DFT results

## CuAgPS4 (I-4)
PBEsol results
density of states N(E) averaged over approximately E_F ± 0.2 eV: 0.659 states/eV per atom

## SnAg2Ca3 (P4/mmm)
HISS results
remark: without LO-TO splitting
highest-frequency Γ mode without LO–TO splitting: 176 cm⁻¹

## TaMg2S3 (P-3m1)
PBEsol results
remark: without LO-TO splitting
highest-frequency Γ mode without LO–TO splitting: 378 cm⁻¹

## SnCoAg2S4 (I-4), +0.5% biaxial strain parallel to (001)
AK13 results
magnetic moment per atom: 0.00 μ_B/atom

## SnP2O6F2 (P-3)
HSE06+BSE results
exciton binding energy (lowest direct state): 1.729 eV
lowest dipole-allowed exciton energy: 5.376 eV
refractive index n at 589 nm with electron-hole interaction: 1.633

## BiNiPd6 (P4/mmm)
PBEsol results
density of states N(E) averaged over approximately E_F ± 0.2 eV: 1.432 states/eV per atom
spin polarisation near the Fermi level: -41.71 %
arithmetic mean of the Voigt and Reuss shear moduli: 41.28 GPa
Young's modulus (Voigt–Reuss–Hill average): 114.7 GPa
second-order elastic constant C11: 210.8 GPa
second-order elastic constant C12: 154.4 GPa

## Rh7Pt (Fmm2)
PBEsol results
ρ: 13.83 g/cm³
nearest-neighbor distance averaged over all atoms: 2.675 angstrom
unit cell dimension a: 5.386 angstrom
b lattice parameter: 8.747 angstrom
length of lattice vector c: 9.331 angstrom
mean distance d_avg of the 12 nearest atoms from the Rh site: 2.688 angstrom

## Sn7Fe7F34 (C2/m)
r²SCAN results
remark: not the ground state
V/N: 14.2 Å3/atom

## Ga2Fe3Ti (P4/mmm)
PBEsol results
V/N: 12.1 Å3/atom

## BaZn2Si (P63/mmc)
PET-MAD-S 1.6 (machine-learned potential) results
enthalpy of formation: -0.23 eV atom⁻¹

## HfLa2SrO6 (R-3)
LAK results
hole eff. mass (directional harmonic avg.): 1.776 m_e

## manganese(II) molybdate (MnMoO4) (C2/c)
rVV10 results
remark: not the ground state
m_e*: 1.82 m_e

## Li3Pt3Ca5Sr (Cm), external pressure of 2 GPa
r²SCAN results
calculated E_gap: 0.00 eV

## PbSnAs2 (R3m)
r²SCAN+rVV10 results
second-order elastic constant C13: 40.17 GPa
second-order elastic constant C33: 129.9 GPa
second-order elastic constant C44: 10.94 GPa
isotropic Poisson ratio (VRH): 0.362

## CaPtAl4Ge2 (R-3m)
PBEsol results
density of states N(E) averaged over approximately E_F ± 0.2 eV: 0.317 states/eV per atom

## C6H4Br2O2S (Pc)
r²SCAN+rVV10 results
remark: doubtful
hole eff. mass (directional harmonic avg.): 4.919 m_e

## NiPt2Ir3 (C2/m)
MACE-MPA-0 (machine-learned potential) results
lowest Γ-point phonon frequency excluding acoustic modes (imaginary reported as negative): 78.37 cm⁻¹

## Zn3Cu2PdSc2Hf (Amm2)
r²SCAN results
calculated E_gap: 0.00 eV

## AuNi (R-3m)
SevenNet-l3i5 (machine-learned potential) results
enthalpy of formation: 0.18 eV atom⁻¹

## Ca7Sb3O2 (I4/mmm)
PBEsol results
B_0: 52 GPa

## monoclinic cadmium metasilicate, uniaxial strain ε = -1% along [010]
HSE06 results
m_e*: 0.39 m_e

## LuLaP2 (P4/mmm)
PBEsol results
enthalpy of formation: -1.48 eV atom⁻¹

## Cu6LuSe8 (Fm-3m)
HSE06 results
density of states N(E) averaged over approximately E_F ± 0.4 eV: 0.271 states/eV per atom

## 2H-tantalum disulphide (P6_3/mmc)
r²SCAN results
remark: doubtful: it includes the strain energy of another functional's geometry
energy relative to the P42/mnm phase: -149.1 meV per atom

## Sn4InAu2 (R-3m)
r²SCAN results
remark: doubtful
density of states N(E) averaged over approximately E_F ± 0.2 eV: 0.395 states/eV per atom

## TiPdNiGa (F-43m)
r²SCAN results
unit cell dimension a: 6.043 angstrom
ρ: 8.507 g/cm³
nearest-neighbor distance averaged over all atoms: 2.617 angstrom

## paramelaconite (Cu4O3), uniaxial strain ε = +0.75% along [100]
PBEsol results
remark: doubtful
total energy per atom referenced to zero strain: 0.195 meV per atom
uniaxial stress σ (positive in tension): 0.717 GPa

## HfIr5In4 (P4/mmm)
PBEsol results
enthalpy of formation: -0.27 eV atom⁻¹

## Fe5Ge (P-3m1), FM ordering
PBEsol results
density of states N(E) averaged over approximately E_F ± 0.2 eV: 0.823 states/eV per atom
spin polarisation near the Fermi level: -21.64 %
maximum local spin moment: 2.367 μB

## Ag2BaAs2 (I4/mmm), ε = +1.6% along [001], all other strain components zero
r²SCAN results
density of states N(E) averaged over approximately E_F ± 0.2 eV: 0.353 states/eV per atom
total energy per atom referenced to zero strain: 1.566 meV per atom
uniaxial stress σ (positive in tension): 1.383 GPa

## Al3In3As4Sb2 (Cm)
B1WC results
calculated E_gap: 0.66 eV

## TiNb2SiC4 (P3m1)
HSE06 results
density of states N(E) averaged over approximately E_F ± 0.2 eV: 0.345 states/eV per atom